Calculated properties

[r²SCAN+rVV10] amorphous SiO2 with 4.1 × 10¹⁴ Si-CH3 groups/cm², etch step (*O)2Si(CH3)2 + HCl(g) → (*O)SiCl(CH3)2 + *OH (HCl breaking the Si-O back bond), Si site with initial bond lengths Si-O 1.64, 1.65 Å and Si-C 1.84, 1.85 Å, breaking the 1.65 Å bond, 1.45 nm² cell (remark: may include the release of crowding strain; one patch of a glass that a learned potential made; one site of one small amorphous model; charges from the smooth valence density): overall Bader (AIM) charge on the atoms of gas-phase origin with the products adsorbed on the surface = -0.09 e
[r²SCAN+rVV10] β-Si3N4(0001) at surface densities of 6.0 F nm⁻² and 6.0 NH nm⁻², etch step (*N)2(*NH)SiF + HCl(g) → (*N)2SiClF···*NH2 (HCl adding across the Si-N back bond (to *NH)), 1.50 nm² surface cell (remark: charges from the smooth valence density): total Bader charge of the gas-derived atoms at the transition state = -0.19 e, overall Bader (AIM) charge on the atoms of gas-phase origin with the products adsorbed on the surface = -0.26 e